Compound, Space group, Case, Method, Result
Cs₂TiF₆ (cesium hexafluorotitanate), No. 225, "Sb_Ti, 1 out of 4", r2SCAN+D3(BJ), ΔE_sub 7.4 eV
RhAg7, Fm-3m, "neutral Ag-on-Rh antisite, 32-atom cell, Ag-rich", SevenNet-l3i5 (machine-learned potential), ΔE_f -0.1 eV
Sr2CN2F2, P-3m1, "(11-20) surface, 4.0 Å film", HSE, electron affinity χ 1.2 eV
delta-chromium, -, "Ti_Cr (14-fold site), 1 out of 32", r²SCAN, density of states N(E) averaged over approximately E_F ± 0.4 eV 0.714 states/eV per atom